| Compound | System | Theory | Remark | Result |
|---|---|---|---|---|
| interstitial N at the coincidence interface of RuAl(110) with O-terminated α-quartz SiO2(0001) | one solute atom per 1.26 nm², matched at 10:6 surface cells, rotated by 0°, SiO2 strained by 1.1% and -1% | PBEsol | the same calculation in r2SCAN missed its lab check; an idealized interface, with no sites tried inside the SiO2; the partner has distorted; the interface was relaxed in a higher electronic state; the conductor would break within itself first; the fracture surfaces are metastable; the bare oxygen-rich face may have a lower form | change in ideal work of separation per segregant atom, Rice-Wang thermodynamic model, segregant on the RuAl fracture surface (negative if embrittling) 0.21 eV |
| P substituting for Al at the coincidence interface of Al3Sc(111) with Ti-terminated TiN(111) | one solute atom per 0.87 nm², matched at 1:4 surface cells, rotated by 0°, TiN strained by -3.4% and -3.4% | RPBE | the same calculation in r2SCAN missed its lab check; an idealized interface, with no sites tried inside the TiN; the conductor would break within itself first | change in ideal work of separation per segregant atom, Rice-Wang thermodynamic model, segregant on the Al3Sc fracture surface (negative if embrittling) -0.50 eV |
| interfacial B in the Ir(111)/N-TaN(0001) coincidence interface (N-terminated TaN, WC structure type) | areal solute density 1/1.02 nm⁻², commensurate 16:13 surface cells, θ = 13.9°, ε(TaN) = 2.7%, 2.7% | RPBE | the same calculation in r2SCAN missed its lab check; an idealized interface, with no sites tried inside the TaN; the fracture surfaces are metastable | Rice-Wang change in work of separation per solute atom, solute on the Ir fracture surface (negative if embrittling) -0.12 eV |
| S replacing Cu at the coincidence-site interface joining the Al-terminated (001) face of θ-CuAl2 to the (001) face of TiN | areal solute density 1/0.72 nm⁻², commensurate 1:4 surface cells, θ = 0°, ε(TiN) = 0.3%, 0.3% | r2SCAN | this method missed its lab check; an idealized interface, with no sites tried inside the TiN | change in ideal work of separation per segregant atom, Rice-Wang thermodynamic model, segregant on the TiN fracture surface (negative if embrittling) -0.35 eV; change in work of separation per unit area, solute on the TiN fracture surface -0.08 J/m2 |
| magnesium at the coincidence interface of rhodium (111) with silicon-terminated 3C-SiC(111) | areal solute density 1/0.75 nm⁻², commensurate 4:3 surface cells, θ = 30°, ε(SiC) = 0.7%, 0.7% | PBEsol | the same calculation in r2SCAN missed its lab check; an idealized interface, with no sites tried inside the SiC; the conductor would break within itself first | Rice-Wang change in work of separation per solute atom, solute on the Rh fracture surface (negative if embrittling) -0.52 eV |
| W substituted for Si in the [1-10]-tilt Σ9 (221) symmetric grain boundary of fluorite CoSi2 | A = 1.27 nm² per solute | RPBE | not checked against measurements | Rice-Wang embrittlement energy per solute atom, signed negative for embrittlers and positive for cohesion enhancers, solute not redistributed after cleavage 1.67 eV |
| Cu at the Σ3 (112)[1-10] symmetric tilt grain boundary in bcc W | one solute atom per 0.74 nm² | RPBE | only its sign in r2SCAN was checked against measurements | solute-induced change in the work of separation per solute atom in the Rice-Wang model, lowest-energy site on either fracture surface (negative = embrittling) -1.32 eV |
| interfacial Mo in the Cu(111)/Ti-TiN(111) coincidence interface (Ti-terminated TiN) | areal solute density 1/0.66 nm⁻², commensurate 4:3 surface cells, θ = 30°, ε(TiN) = -2.4%, -2.4% | r2SCAN | this method missed its lab check; an idealized interface, with no sites tried inside the TiN; the conductor would break within itself first | change in ideal work of separation per segregant atom, Rice-Wang thermodynamic model, segregant on the TiN fracture surface (negative if embrittling) 1.04 eV; change in work of separation per unit area, solute on the TiN fracture surface 0.25 J/m2 |
| Ta segregant at the O-terminated Cu(111)/SiO2(0001) coincidence interface (SiO2 as α-quartz) | areal solute density 1/0.66 nm⁻², commensurate 4:1 surface cells, θ = 0°, ε(SiO2) = 2.8%, 2.8% | PBEsol | the same calculation in r2SCAN missed its lab check; an idealized interface, with no sites tried inside the SiO2; may depend strongly on the coverage; the conductor would break within itself first; the bare oxygen-rich face may have a lower form | Rice-Wang change in work of separation per solute atom, solute on the Cu fracture surface (negative if embrittling) 1.98 eV |
| Sc at the coincidence interface between Cu(111) and bcc Ta(110) | 0.78 nm² of interface per solute atom, supercell with 14:10 surface cells, rotation angle 10.2°, in-plane strains in Ta of 3.1% and -2.7% | r2SCAN | this method missed its lab check; an idealized interface, with no sites tried inside the Ta; the conductor would break within itself first | Rice-Wang change in work of separation per solute atom, solute on the Ta fracture surface (negative if embrittling) 0.29 eV; work of separation with solute minus that without, per area (solute on the Ta side of the fracture) 0.06 J/m2 |
| Hf at the Mo(110)/TiN(111) coincidence interface with Ti-terminated TiN | areal solute density 1/0.98 nm⁻², commensurate 14:13 surface cells, θ = 0.8°, ε(TiN) = 0.2%, -2.7% | RPBE | the same calculation in r2SCAN missed its lab check; an idealized interface, with no sites tried inside the TiN | Rice-Wang change in work of separation per solute atom, solute on the Mo fracture surface (negative if embrittling) -0.84 eV |
| interfacial Re in the Cu(111)/N-TaN(0001) coincidence interface (N-terminated TaN, WC structure type) | areal solute density 1/0.66 nm⁻², commensurate 4:3 surface cells, θ = 30°, ε(TaN) = -0.6%, -0.6% | RPBE | the same calculation in r2SCAN missed its lab check; an idealized interface, with no sites tried inside the TaN; the fracture surfaces are metastable | Rice-Wang change in work of separation per solute atom, solute on the Cu fracture surface (negative if embrittling) 1.03 eV |